DFT results

CoZn4 (#139) | DFT (r2SCAN) | average volume per atom 13.2 Å³ per atom
Rh2GeSi (P21/m) | DFT (r2SCAN) | 3p orbital population per Si atom (occupied states) 2.6 | DOS-weighted average of E − EF over occupied Si 3p states -4.14 eV
Al5Ca3 (#63) | DFT (r2SCAN) | smallest aluminum–aluminum separation d_min 2.69 Å | shortest Ca–Al bond length 3.19 Å
BBiPt3 (#12) | DFT (r2SCAN) | interband part of Im ε(ω) at a photon energy of 3 eV 14 | interband part of Im ε(ω) at a photon energy of 5 eV 9.2
F6SrZr (#67) | DFT (r2SCAN) | volumetric mass density 4.41 g/cm3
CuPSe5Ti (#2) | r²SCAN+rVV10 | stiffness matrix element C24 -1.0 GPa | stiffness matrix element C25 0.9 GPa | stiffness matrix element C26 -0.6 GPa | stiffness matrix element C34 1.1 GPa | stiffness matrix element C35 -1.1 GPa | stiffness matrix element C36 1.9 GPa
AlBa2Ga3 (#8) | DFT (r2SCAN) | average net Bader charge per Ba atom 1.11 e | average net Bader charge per Ga atom -0.78 e | average net Bader charge per Al atom 0.11 e
TiCoGa (R3m) | DFT (r2SCAN) | 3d orbital population per Ti atom (occupied states) 2.9 | DOS-weighted average of E − EF over occupied Ti 3d states -1.99 eV | 3d orbital population per Co atom (occupied states) 7.9 | DOS-weighted average of E − EF over occupied Co 3d states -2.19 eV | 4s orbital population per Ga atom (occupied states) 1.2 | DOS-weighted average of E − EF over occupied Ga 4s states -7.02 eV
F2SSeTl6 (#1) | r²SCAN+rVV10 | 3p orbital population per S atom (occupied states) 4.6 | occupied S 3p band center relative to the valence band maximum -2.09 eV | 2p orbital population per F atom (occupied states) 5.6 | occupied F 2p band center relative to the valence band maximum -4.29 eV
Al2BaO6Te (#15) | DFT (r2SCAN) | ΔE(VB1–VB2) 0.11 eV
Ba2N5W2 (#12) | DFT (r2SCAN) | average net Bader charge per Ba atom 1.47 e | average net Bader charge per W atom 2.33 e | average net Bader charge per N atom -1.52 e
AsCsEuS3 (#14) | r²SCAN+rVV10 | me* at 18° from the (100) plane normal 1.3 m_e | electron effective mass me* at 18° from c 1.9 m_e | effective mass of electrons along the crystallographic b axis 3.3 m_e
AlCl3H9N3 (#2) | hybrid DFT (HSE06) | calculated energy gap 6.46 eV
MnMo3V4 (#123) | DFT (r2SCAN) | average QTAIM atomic volume of V 11.0 Å³ | average QTAIM atomic volume of Mo 17.9 Å³ | average QTAIM atomic volume of Mn 15.0 Å³
Sr4AmTi5O15 (C2/m) | hybrid DFT (HSE06) | calculated energy gap 0.07 eV
Ag2P2Si (#122) | DFT (r2SCAN) | mh (∥ ab) 0.40 m_e | hole effective mass along the c axis 0.18 m_e